We ran r2SCAN+SOC + a Boltzmann size-effect model on YCoSi2 (Cmcm, orthorhombic) (orientation-averaged, single crystal, diffuse surface scattering (p = 0)) (remark: not checked against measurements; its bulk resistivity comes from a calculation that missed its lab check) and found that its 295 K resistivity of a 5 nm-thick film is 56.8 micro-ohm cm, its 295 K resistivity of a 10 nm-thick film is 46.9 micro-ohm cm, its 295 K resistivity of a 20 nm-thick film is 41.9 micro-ohm cm and its 295 K resistivity of a 50 nm-thick film is 39.2 micro-ohm cm.
When α-WB (J ⟂ [010] within the (101) surface plane, single crystal, Fuchs-Sondheimer-type diffuse surfaces with p = 0) is calculated with r2SCAN + a Boltzmann size-effect model (remark: not checked against measurements; its bulk resistivity comes from a calculation that missed its lab check), the 295 K resistivity of a 5 nm-thick film is 33.3 micro-ohm cm, the 295 K resistivity of a 10 nm-thick film is 25.9 micro-ohm cm and the 295 K resistivity of a 20 nm-thick film is 22.1 micro-ohm cm.
We ran r2SCAN + a Boltzmann size-effect model on Pd3Be (Cmcm, orthorhombic) (J ⟂ [100] within the (011) surface plane, single crystal, Fuchs-Sondheimer-type diffuse surfaces with p = 0) (remark: not checked against measurements; its bulk resistivity comes from a calculation that missed its lab check) and found that its 295 K resistivity of a 5 nm-thick film is 14.5 micro-ohm cm, its 295 K resistivity of a 10 nm-thick film is 10.9 micro-ohm cm and its 295 K resistivity of a 20 nm-thick film is 8.74 micro-ohm cm.
When LiIr3 (Imm2) ((011) top surface, current in that plane and perpendicular to [100], single crystal with fully diffuse surfaces) is calculated with r2SCAN + a Boltzmann size-effect model (remark: not checked against measurements; its bulk resistivity comes from a calculation that missed its lab check), the 295 K resistivity of a 5 nm-thick film is 33.0 micro-ohm cm, the 295 K resistivity of a 10 nm-thick film is 27.0 micro-ohm cm and the 295 K resistivity of a 20 nm-thick film is 24.1 micro-ohm cm.
We ran r2SCAN+SOC + a Boltzmann size-effect model on LuCu2 (Imma, orthorhombic) (orientation-averaged, single crystal, diffuse surface scattering (p = 0)) (remark: not checked against measurements; its bulk resistivity comes from a calculation that missed its lab check) and found that its 295 K resistivity of a 5 nm-thick film is 35.7 micro-ohm cm, its 295 K resistivity of a 10 nm-thick film is 28.5 micro-ohm cm, its 295 K resistivity of a 20 nm-thick film is 24.7 micro-ohm cm and its 295 K resistivity of a 50 nm-thick film is 22.6 micro-ohm cm.